Simulation summary

Compound	Symmetry	Case	Theory	Remark	Electron affinity [eV]
ordered ZnS0.8Te0.2(100)	#119	t_film = 3.9 Å	hybrid DFT (HSE06)	doubtful: the cells may differ in a second way, such as a distortion that only some of them made, so their differences needn't come from the stated change	2.7
In3NAsSb(11-20)	#156	t_film = 8.3 Å	DFT (PBE)	-	4.4
ZrO2	-	(010) film, about 10 Å thick, with Se for the outermost O	DFT (LDA)	-	5.0
CuTlSe2(110)	#122	t_film = 8.3 Å	revPBE	-	4.6
ordered Cd0.5Hg0.5Te	-	(11-20) slab, ≈9-Å-thick layer, film plane {110} in the underlying cubic frame, outermost Te exchanged for Se	LAK	-	4.5
SnGe3N2Br2	-	two-dimensional (2D) nanosheet	DFT (PBE)	doubtful	4.5
ordered W0.5Mo0.5Se2	#12	two-dimensional (2D) nanosheet, 2-layer slab	hybrid DFT (HSE06)	-	3.7
ordered In0.75Ga0.25Se	-	two-dimensional (2D) nanosheet	DFT (PBEsol)	doubtful	4.4